{"formula": "TaIr2Cu", "sg": "P4/mmm", "case": "on the lattice of TaCo2Cu", "xc": "SG4", "density of states within about 0.2 eV of the Fermi energy [states/eV per atom]": 0.135, "polarization-averaged intraband plasma energy [eV]": 4.067, "ħω_p,ab [eV]": 4.209, "c-axis Drude plasma frequency [eV]": 3.768, "bulk resistivity × MFP, directional mean [10⁻¹⁶ Ω m²]": 23.38, "bulk resistivity × MFP, basal plane [10⁻¹⁶ Ω m²]": 22.02}
{"formula": "GdAgTe2 (gadolinium silver telluride)", "sg": "No. 113", "xc": "HSE06", "orientationally averaged effective hole mass (harmonic average) [m0]": 0.420, "maximum local spin moment [μB]": 7.043}
{"formula": "HgGa4P4Te", "sg": "R3m", "xc": "vdW-DF-cx", "remark": "doubtful: it includes the strain energy of another functional's geometry", "ΔHf [eV atom⁻¹]": -0.25}
{"formula": "ordered KNa0.5Li0.5ZnSe2", "sg": "No. 21", "xc": "HSE06", "calculated lowest direct bandgap [eV]": 2.571}
{"formula": "MoSiB4", "sg": "No. 191", "xc": "PBEsol+DMFT", "calculated band gap [eV]": 0.00}
{"formula": "aluminum monophosphide (AlP)", "sg": "No. 187", "xc": "BLYP", "volume per atom [Å³/atom]": 18.3}
{"formula": "ordered In0.6Al0.4As0.2Sb0.8", "sg": "No. 160", "case": "-1.5% equibiaxial strain in (0001), other strain components zero", "xc": "PBEsol", "strain energy Es [meV atom⁻¹]": 5.364, "avg. in-plane stress (+ = tension) [GPa]": -1.906}
{"formula": "TlHF2", "sg": "No. 166", "xc": "HISS", "calculated band gap [eV]": 5.14}
{"formula": "CdSn3Se4 (cadmium tin selenide)", "sg": "No. 123", "case": "under +4.5% shear between [100] and [001]", "xc": "PET-OMat-S (machine-learned potential)", "lowest optical phonon frequency at Γ (imaginary shown as negative) [cm^-1]": -38.30}
{"formula": "intermetallic SrAg5", "sg": "No. 191", "case": "lattice parameters set to SrMg5 values", "xc": "r2SCAN", "density of states within about 0.2 eV of the Fermi energy [states/eV per atom]": 0.392}
{"formula": "HfMo2SiC4", "sg": "No. 156", "xc": "r2SCAN", "lowest optical phonon frequency at Γ (imaginary shown as negative) [cm^-1]": 72.36}
{"formula": "TiWN2", "sg": "P-6m2", "xc": "r2SCAN", "density of states within about 0.2 eV of the Fermi energy [states/eV per atom]": 0.405, "average Fermi velocity [10⁵ m/s]": 5.617}
{"formula": "α-rubidium azide", "sg": "No. 140", "xc": "DD-RSH-CAM", "calculated band gap [eV]": 7.91}
{"formula": "intermetallic W2IrPt", "sg": "No. 139", "xc": "PBEsol", "isotropic aggregate VP [km/s]": 5.370, "transverse acoustic velocity vT in polycrystalline form [km/s]": 3.047, "elastic Debye temperature θD [K]": 410.1}
{"formula": "AcKSe2 (actinium potassium selenide)", "sg": "No. 166", "case": "biaxially strained by -2% in the (0001) plane", "xc": "TASK", "calculated band gap [eV]": 3.90}
{"formula": "K2TaSBr5", "sg": "No. 107", "xc": "PET-OMat-S+D3(BJ) (machine-learned potential)", "remark": "without LO-TO splitting", "ω_max(Γ) [cm^-1]": 468}